First-principles data

crystal & symmetry & method & remark & result \\
\hline
PdF2-type nickel fluoride & Pa-3 & r2SCAN+U & - & magnetic moment per atom 0.00 μB per atom \\
rhombohedral RbCo2SnCl8 & R-3 & r2SCAN+U+rVV10 & - & average electron effective mass 2.00 m0 \\
NiZr2S4 & C2/m & r2SCAN & - & cell volume per atom 18.4 A^3/atom \\
monoclinic Zr2Ru3Si4 & C2/c & r2SCAN & - & partial DOS of Zr 4d states at EF per eV and Zr atom 0.50; partial DOS of Ru 4d states at EF per eV and Ru atom 0.43; partial DOS of Si 3p states at EF per eV and Si atom 0.086 \\
monoclinic Eu(CO3)F & C2 & r2SCAN & - & C–O nearest-neighbor distance 1.27 Å; Eu–F nearest-neighbor distance 2.30 Å \\
monoclinic B4TeO8 & C2/c & HSE06 & - & calculated band gap 5.55 eV \\
Tl2TiBr2Cl4 & C2/m & r2SCAN+rVV10 shifted to the HSE06 gap & - & photon energy hν at the 1 per micron onset of direct absorption 2.90 eV; calculated E_onset − Eg 0.28 eV; photon energy hν at the 10 per micron onset of direct absorption 3.13 eV; α_dir(589 nm) 0.00 per μm; ideal solar cell efficiency η (thickness L = 0.5 μm, direct absorption) 5.2 % \\
K8Au2OSe & Cmmm & r2SCAN & - & abs. cross section per particle volume (small sphere in water, 400–700 nm) 17 μm²/μm³; abs. cross section per particle volume (small sphere in water, 700–1350 nm) 17 μm²/μm³ \\
orthorhombic Ca4PNSe & Cmcm & r2SCAN & - & E(VB) − E(VB−1) 0.00 eV \\
tetragonal RbAg2PS4 & I-42m & r2SCAN shifted to the HSE06 gap & - & n∞ 2.29; high-frequency dielectric constant 5.22; index of refraction n for 589 nm light 2.40; long-wavelength birefringence 0.124; birefringence value (Δn) at λ = 589 nm 0.136; photon energy hν at the 1 per micron onset of direct absorption 3.42 eV \\
cubic NbV4W & F-43m & r2SCAN & - & E_form -0.08 eV per atom \\
Rb3Ho2YSe6 & C2/m & r2SCAN+rVV10 & 4f levels left out & energy above hull (E_hull) 0.0 meV atom⁻¹; volumetric mass density 5.33 g/cm^3 \\